The band of the rock of CH3 bonded to Si (mixed with the antisymmetric Si-C stretch of CH3 bonded to Si; the 3rd highest in wavenumber of 3 such; 2 modes per cell) at the reacting site before the step O-SiMe3* + AlMe2(OiPr) → O-AlMe(OiPr)* + SiMe4 (earlier: SiMe3(NMe2) binds at O-H and loses NMe2 as HNMe2) on alpha-cristobalite SiO$_2$ (101) surface carrying 4.9 × 10¹⁴ single silanols/cm² (in-plane cell area of 1.6 nm²) was studied in rev-vdW-DF2 (remark: such values missed their lab check in r2SCAN+rVV10), where its mean harmonic wavenumber weighted by IR intensity equals 672 cm-1.